Prussian blue analogue CdPd(CN)6: calculated and measured properties

### Density
| source | value | notes |
|---|---|---|
| r2SCAN | 1.89 g/cm³ | calculated |
| lab | 1.92 g/cm³ | cubic Prussian blue analog |